With DFT (r2SCAN), we obtain for triclinic SrAl2(P2O7)2 in P-1 a rms displacement along one axis at 0 K (Sr) of 0.048 Å, a rms displacement along one axis at 0 K (Al) of 0.044 Å, a rms displacement along one axis at 0 K (P) of 0.038 Å and a rms displacement along one axis at 0 K (O) of 0.055 Å.
Calculations on spinel zinc manganite with r2SCAN+U yield a rms displacement along one axis at 0 K (Zn) of 0.041 Å, a rms displacement along one axis at 0 K (Mn) of 0.038 Å and a rms displacement along one axis at 0 K (O) of 0.053 Å.
With DFT (r2SCAN), we obtain for monoclinic NiCr5S8 in P2/m a rms displacement along one axis at 0 K (Ni) of 0.048 Å, a rms displacement along one axis at 0 K (Cr) of 0.042 Å and a rms displacement along one axis at 0 K (S) of 0.048 Å.
With DFT (r2SCAN), we obtain for double perovskite NaGdMgWO6 a rms displacement along one axis at 0 K (Na) of 0.067 Å, a rms displacement along one axis at 0 K (Gd) of 0.031 Å, a rms displacement along one axis at 0 K (Mg) of 0.048 Å, a rms displacement along one axis at 0 K (W) of 0.026 Å and a rms displacement along one axis at 0 K (O) of 0.055 Å.
Calculations on rhombohedral zinc(II) oxide in R3m with DFT (r2SCAN) yield a rms displacement along one axis at 0 K (Zn) of 0.043 Å and a rms displacement along one axis at 0 K (O) of 0.054 Å.
With DFT (r2SCAN), we obtain for orthorhombic SrNi2Si in Pmmn a rms displacement along one axis at 0 K (Sr) of 0.046 Å, a rms displacement along one axis at 0 K (Ni) of 0.043 Å and a rms displacement along one axis at 0 K (Si) of 0.050 Å.
Calculations on rhombohedral GaAl(BO3)2 in R-3 with DFT (r2SCAN) yield a rms displacement along one axis at 0 K (Ga) of 0.035 Å, a rms displacement along one axis at 0 K (Al) of 0.042 Å, a rms displacement along one axis at 0 K (B) of 0.049 Å and a rms displacement along one axis at 0 K (O) of 0.049 Å.
With DFT (r2SCAN), we obtain for mullite-type Bi2Al4O9 a rms displacement along one axis at 0 K (Bi) of 0.030 Å, a rms displacement along one axis at 0 K (Al) of 0.042 Å and a rms displacement along one axis at 0 K (O) of 0.054 Å.
Calculations on orthorhombic Gd4GeO8 in Pnma with DFT (r2SCAN) yield a rms displacement along one axis at 0 K (Gd) of 0.031 Å, a rms displacement along one axis at 0 K (Ge) of 0.035 Å and a rms displacement along one axis at 0 K (O) of 0.057 Å.
Calculations on NaLi2PO4 in Pnma with DFT (r2SCAN) yield a rms displacement along one axis at 0 K (Na) of 0.068 Å, a rms displacement along one axis at 0 K (Li) of 0.080 Å, a rms displacement along one axis at 0 K (P) of 0.041 Å and a rms displacement along one axis at 0 K (O) of 0.059 Å.
Calculations on monoclinic SrMg2Al2N4 in Cm with DFT (r2SCAN) yield a rms displacement along one axis at 0 K (Sr) of 0.040 Å, a rms displacement along one axis at 0 K (Mg) of 0.048 Å, a rms displacement along one axis at 0 K (Al) of 0.043 Å and a rms displacement along one axis at 0 K (N) of 0.053 Å.
Calculations on trigonal CaZn7O8 in P3m1 with DFT (r2SCAN) yield a rms displacement along one axis at 0 K (Ca) of 0.052 Å, a rms displacement along one axis at 0 K (Zn) of 0.043 Å and a rms displacement along one axis at 0 K (O) of 0.056 Å.
With r2SCAN+rVV10, we obtain for tetragonal CuCd2GaTe4 in I-42m a rms displacement along one axis at 0 K (Cu) of 0.054 Å, a rms displacement along one axis at 0 K (Cd) of 0.047 Å, a rms displacement along one axis at 0 K (Ga) of 0.047 Å and a rms displacement along one axis at 0 K (Te) of 0.041 Å.
Calculations on La3SbO7 in Cmcm with DFT (r2SCAN) yield a rms displacement along one axis at 0 K (La) of 0.033 Å, a rms displacement along one axis at 0 K (Sb) of 0.029 Å and a rms displacement along one axis at 0 K (O) of 0.059 Å.
With r2SCAN+U, we obtain for clinopyroxene cobalt metagermanate a rms displacement along one axis at 0 K (Co) of 0.041 Å, a rms displacement along one axis at 0 K (Ge) of 0.035 Å and a rms displacement along one axis at 0 K (O) of 0.054 Å.
With DFT (r2SCAN), we obtain for francisite-type ErCu3O2(SeO3)2Cl a rms displacement along one axis at 0 K (Er) of 0.032 Å, a rms displacement along one axis at 0 K (Cu) of 0.045 Å, a rms displacement along one axis at 0 K (Se) of 0.037 Å, a rms displacement along one axis at 0 K (Cl) of 0.077 Å and a rms displacement along one axis at 0 K (O) of 0.059 Å.